Simulation summary

Within HSE06, MgZn3STe3 in Amm2 (+1% uniaxial strain along [100]) is found to have a calculated energy gap of 1.43 eV.

ZrTaAu8 in Cmmm was studied in r2SCAN, where its calculated energy gap equals 0.00 eV.

Sc2GeO5 in C2/c was studied in WC, where its calculated energy gap equals 4.21 eV.

Rb2LaLuTe4 in P2/m was studied in WC, where its calculated energy gap equals 1.40 eV.

NbInF3 in Pm-3m was studied in LDA (remark: doubtful: a missing or small moment may come from starting with too little spin, or none), where its calculated energy gap equals 0.00 eV.

Within rVV10, WCo3 in P-6m2 is found to have a calculated energy gap of 0.00 eV.

Zr4Mo4SiGe3 in Pm was studied in HSE06, where its calculated energy gap equals 0.00 eV.

Within PBEsol, Hg5ZnSe5Te in Pmm2 is found to have a calculated energy gap of 0.00 eV.

Within OFR2, MnFeSi2 in Fm-3m is found to have a calculated energy gap of 0.00 eV.

Within PBEsol, CrRh4 in I4/m (-3% biaxial strain in the (001) plane, other dimensions held) is found to have a calculated energy gap of 0.00 eV.

Rb2Ga2As2O in C2/m was studied in HSE06, where its calculated energy gap equals 1.76 eV.

C3H6N8 in P-1 (+2% biaxial strain in the (001) plane, other dimensions held) was studied in rVV10, where its calculated energy gap equals 3.89 eV.

Within B3LYP, tetragonal trizinc diphosphide (at 20 GPa) is found to have a calculated energy gap of 1.32 eV. As measured, Zn3P2 (P42/nmc) at ambient pressure has a band gap of 1.5 eV.

Ti3FeO6 in Cmc2_1 was studied in GW (G₀W₀@r²SCAN), where its calculated energy gap equals 0.41 eV.

Within AM05, Ti6MoSb2 in P-62m is found to have a calculated energy gap of 0.00 eV.

Within r2SCAN, bismuth monosulfide in P-3m1 (+3.6% shear strain between [1-100] and [0001]) is found to have a calculated energy gap of 0.00 eV.